With r2SCAN, we obtain for Cr3GeN in P-421m a mass density of 6.41 g/cm3, a ΔE vs. competing phases of 33 meV/atom, an E_coh of 4.14 eV atom⁻¹ and a N(EF) of 0.47 per eV per atom.